compound	space group	system	theory	remark	result
TaN(001)/a-Al2O3/TaN(001) stack with 4.8 extra O atoms per nm²	-	N atom (bonded to 6 Ta at 2.19 to 2.29 Å; 3.1 Å from the defect's centre; 2.3 Å into the electrode from the electrode's outer plane) at an N vacancy (in the electrode's outer plane) in a stack	PBEsol ΔSCF on r2SCAN geometries	atoms' shifts narrowly missed their lab check; one small model of the interface; the stack has a lower, rebuilt form	core-level N 1s binding-energy shift (relative to the same atom without the defect) -0.33 eV; initial-state part of the N 1s shift (relative to the same atom without the defect) -0.23 eV; final-state (screening) part of the N 1s shift (relative to the same atom without the defect) -0.10 eV
dimerized Si0.5Ge0.5(100) with OH at the Si end and H at the Ge end of each dimer, on alternating sides of the row	-	etch step (*GeH)(*Si)2Si(OH) + HF(g) + HF(g) → (*GeH)(*Si)SiF(OH) + *SiH + HF(g) (HF breaking the Si-Si back bond, with a second HF as the proton's relay), Si site with initial bond lengths Si–O 1.66 Å, Si–Si 2.35 and 2.36 Å, Si–Ge 2.47 Å, cleavage of the 2.35 Å bond, 1.22 nm² surface cell	rev-vdW-DF2//r2SCAN+rVV10	not checked against measurements; a better way to the gas may need less; one random arrangement of the alloy	desorption energy of the gaseous product 0.49 eV
aqueous oxidation of the Si-Si bond of SiF3-SiH2BH3⁻ (a cluster model of boron-doped silicon) by H2O2	-	with 3 extra water molecules treated explicitly, 1 mol L⁻¹ etchant, oxidation via a multistep mechanism	DLPNO-CCSD(T)/CBS//B3LYP-D4 plus ωB97M-V/SMD solvation	this method missed its lab check	Gibbs energy of the reactant complex relative to the separated reactants (25 °C) 35.5 kJ/mol; Gibbs energy of the intermediate relative to the separated reactants (adduct, 25 °C) 72.1 kJ/mol; Gibbs energy of the second transition state relative to the separated reactants (Si-O forms, Si-Si breaks, O-O breaks and H transfer, 25 °C) 92.0 kJ/mol; Gibbs energy of the product complex relative to the separated reactants (25 °C) -506.2 kJ/mol
ordered In0.5Al0.5P	P-4m2	Cr_Al, under the most favourable growth conditions for the dopant, Δμ_Cr = -1.01 eV and Δμ_Al = -1.35 eV relative to the elemental phases	r2SCAN with HSE06 band edges	not checked against measurements	formation energy with Fermi level at valence band top (charge +1) 0.91 eV; formation energy with Fermi level at valence band top (charge 0) 1.40 eV; formation energy with Fermi level at valence band top (charge -1) 2.57 eV; formation energy with Fermi level at valence band top (charge -2) 4.75 eV; formation energy with Fermi level in mid gap 1.40 eV
bare m-ZrO2(001) surface	-	ordered monolayer of the carboxylic acid C7H6O2 (R-COOH → RCOO* + H*, R = phenyl, H* on a surface anion), 1-molecule cell, 3.73 molecules/nm²	BEEF-vdW on rev-vdW-DF2 geometries	this kind of calculation missed its lab check; such changes were mostly too negative; the surface may rebuild to a lower form; includes a rearrangement of the surface	change in work function on coating (the step in the vacuum level, with no band bending) -1.91 eV
one Sc dopant at a first-layer Pt lattice site of the Pt(111) slab	-	-	BEEF-vdW on rescaled rev-vdW-DF2 geometries	the same calculation in rev-vdW-DF2 missed its lab check on pure metals	substitution energy (Sc taken from solid Sc, Pt returned to solid Pt) -3.76 eV; segregation energy (from the like site 4.6 Å deep, negative if this site is favored) 0.43 eV
ordered Hf0.5Zr0.5O2	Pc	Cr_Hf, polar orthorhombic phase, Hf and Zr in alternate (001) planes, charge -1, spin 3/2, about C1 symmetry, nucleus: O with 1 Cr at 2.10 Å, 2 Zr at 2.13 to 2.30 Å and 1 Hf at 2.24 Å, 2.1 Å from the atom with the most spin	r2SCAN on HSE06 geometries	in a test radical the isotropic part was over 25% off the all-electron value	isotropic ¹⁷O hyperfine coupling a 0.84 MHz; axial ¹⁷O hyperfine coupling b (A∥ = a + 2b) 0.83 MHz
dangling bond on an N atom bonded to two Si, near the Si2N2O–Si(001) interface	-	3.2 Å into the amorphous Si2N2O from interface 2, total charge 0, reaction: N• + H2 → N-H + H	HISS	one path at one site in one model; only one step of a longer route, starting from an intermediate; not checked against measurements	energy of the transition state relative to the neutral dangling bond alone and H2 in the gas 0.71 eV; energy of the final state relative to the neutral dangling bond alone and H2 in the gas -0.46 eV